DFT results

Formula & Space group & System & Functional & Remark & ΔEf [eV] \\
\hline
beta-trisilicon tetranitride & P63/m & neutral N vacancy (VN) (site 1 of 2), 28-atom supercell, Si-rich conditions & DFT-PBE & doubtful: it includes the strain energy of another functional's geometry & 3.64 \\
B2 TiZn & Pm-3m & neutral Zn-on-Ti antisite, 32-atom cell, Ti-rich & DFT-PBEsol & - & 1.04 \\
ZrN (zirconium(III) nitride) & P63/mmc & neutral N vacancy (VN), 36-atom supercell, N-rich conditions & DFT-r2SCAN & - & 3.75 \\
YbC6 (ytterbium carbide) & P63/mmc & neutral N interstitial (N(i)), 56-atom supercell, C-rich conditions & PET-OMat-S (machine-learned potential) & - & -0.53 \\
GeSi2N4 & Pm & neutral N vacancy (site 3 of 8), 28-atom cell, from the pure elements & SevenNet-l3i5 (machine-learned potential) & - & 5.19 \\
ordered Ge0.25Si0.75O2 & Immm & neutral Ge-on-Si antisite (GeSi) (site 2 of 2), supercell size: 48 atoms, reference: pure elements & MACE-MPA-0+D3(BJ) (machine-learned potential) & - & 3.18 \\
NbW3S4Se4 & P3m1 & neutral Se vacancy (site 1 of 4), 36-atom cell, from the pure elements & PET-MAD-S 1.6 (machine-learned potential) & doubtful: it includes the strain energy of another functional's geometry & 2.05 \\
Ge2Si5 & P1 & neutral Si vacancy (site 1 of 10), 28-atom cell, Si-rich & DFT (LDA) & doubtful: it includes the strain energy of another functional's geometry & 3.15 \\